{"formula": "Hf replacing Si near the interface of HfO2 on Si(001)", "case": "lower Si(001)/HfO2 interface (no. 2), 0.4 Å into the amorphous HfO2, site bonded to 2 O + 2 Si", "xc": "HSE06", "remark": "one site in one model; includes a wider rearrangement of the stack; this method missed its lab check", "thermodynamic charge-state transition energy (+1/0) from the top of the silicon valence band [eV]": 0.40, "trap level depth E_c − E_t for the +1/0 transition, relative to E_c of silicon [eV]": 0.73, "ε(+1/0) − E_VBM, a-HfO2 [eV]": 3.25, "conduction band minimum of amorphous HfO2 minus the (+1/0) charge transition level [eV]": 2.30}
{"formula": "Si dangling bond (backed by two O and one Si) with added S near the interface of SiO2 on Si(001) (model 2)", "case": "d_int = 0.9 Å (in a-SiO2, from interface #1)", "xc": "r2SCAN", "remark": "one site in one model; one charge is only metastable; a lower structure may be missing; the passivant also bonds to other atoms; includes a wider rearrangement of the stack; its rebonding leaves an atom further out short of a bond; the same calculation in HSE06 missed its lab check", "thermodynamic charge-state transition energy (+1/0) from the top of the silicon valence band [eV]": -1.95}